Crystal & Case & Theory & Remark & Zn 1s BE shift (initial state only) vs. mean Zn BE of the defect-free film [eV] & Defect-induced initial-state shift in the Zn 1s binding energy of the same atom [eV] \\
\hline
amorphous In-Zn mixed oxide with a molar In-to-Zn ratio of 1:5 & Zn atom (bonded to 4 O; 3.60 Å from the defect) at an O vacancy holding one H (charge +1; as H on metal; the missing O was bonded to 1 In and 3 Zn; nearest metals Zn at 2.0 Å, Zn at 2.2 Å, In at 2.6 Å, Zn at 2.7 Å and Zn at 3.2 Å) & r2SCAN meta-GGA & not checked against measurements; a learned potential made the glass; without the cell's charged background, about 0.2 eV higher per unit of positive charge; with the core hole its sign may differ & -0.14 & 0.09 \\
amorphous mixed oxide of indium, gallium and zinc in the atomic proportions 1:3:6 & Zn atom (bonded to 4 O; 3.61 Å from the defect) at an O vacancy holding one H (charge -1; as H on metal; the missing O was bonded to 1 Ga and 3 Zn; nearest metals Ga at 1.8 Å, Zn at 2.0 Å, Zn at 2.0 Å, Zn at 2.6 Å and In at 3.3 Å) & r2SCAN meta-GGA & not checked against measurements; a learned potential made the glass; it may ionize in a larger cell; metals trap two of the electrons, and in HSE06 such forms are almost never as stable as charge +1; without the cell's charged background, about 0.2 eV higher per unit of positive charge; with the core hole its sign may differ & 0.17 & 0.16 \\